Computed values

An O atom (bonded to 2 Ga and 1 Zn at 1.83 to 1.88 Å) in amorphous InGaZnO4 (a-InGaZnO4) (pristine structure from quench run 2) was studied in HSE06 on r²SCAN geometries (remark: such values missed their lab check; a learned potential made the glass), where its quadrupole coupling C_Q of ¹⁷O equals 5.33 MHz.